Computed values

Q: What does HSE03 give for a (1 0 0)-oriented surface of VCs<sub>2</sub>F<sub>4</sub> [#139] (10.6-Å-thick slab) (remark: not the ground state)?
A: The largest local magnetic moment (spin contribution) is 2.450 μB.

Task: estimate the DFT-HSE06 result for a neutral Al-on-Zn antisite (Al<sub>Zn</sub>) in AlCrZnS<sub>4</sub> [#74] (28 atoms per supercell, pure elements as reference) (remark: doubtful: it includes the strain energy of another functional's geometry).
Answer: energy of formation 0.37 eV

Task: estimate the DFT-r2SCAN result for AlFeSi [#107].
Answer: density of electronic states g(E) within roughly 0.4 eV on either side of the Fermi level 0.150 states/eV per atom, spin polarisation near the Fermi level 97.50 % and largest local magnetic moment (spin contribution) 1.248 μB

Q: What does r²SCAN-L give for Zn<sub>2</sub>AuBaGe [#107]?
A: The density of electronic states g(E) within roughly 0.4 eV on either side of the Fermi level is 0.378 states/eV per atom.

Q: What does DFT-HSE06 give for substitutional Ni on the In site (Ni<sub>In</sub>) (site 1 of 3) in In<sub>7</sub>Te<sub>10</sub> [#155] (1 of 14 replaced) (remark: doubtful)?
A: The calculated maximum bandgap in the neighbourhood of the Fermi energy is 0.423 eV and the net spin magnetisation per cell is 1 μB.

Q: What does DFT-PBEsol give for the (11-20) surface of In3Ga2P2Sb3 [R3m] (6.5 Å film)?
A: The ionization energy is 4.88 eV.

Task: estimate the DFT-r2SCAN result for a (100)-oriented film of NiPd<sub>2</sub>Pt<sub>2</sub>Fe<sub>4</sub> (~11 Å thick, indexed on the ordered crystal's axes, outermost Pd replaced by Co).
Answer: density of electronic states g(E) within roughly 0.2 eV on either side of the Fermi level 0.696 states/eV per atom, spin polarisation near the Fermi level -49.89 % and largest local magnetic moment (spin contribution) 3.153 μB

Task: estimate the PET-OMat-S (machine-learned potential) result for SnRh<sub>2</sub>YMgSi [#12].
Answer: arithmetic mean of the Voigt and Reuss shear moduli 48.25 GPa, polycrystalline Young's modulus (Hill) 124.2 GPa, highest Γ-point phonon frequency of the simulation cell 356.3 cm^-1, MgYRh<sub>2</sub>Sn<sub>2</sub>–MgYRh<sub>2</sub>Si<sub>2</sub> mixing energy (P-3m1 endmembers as reference) -19.27 meV/atom, VRH Poisson's ratio 0.287 and longitudinal wave speed c<sub>L</sub> in a polycrystal 4.827 km/s